Formula  Space group  Functional  Im ε_inter at ħω = 3 eV  Im ε_inter at ħω = 5 eV
PtTa2V3  P6_3/mmc  r²SCAN  16  15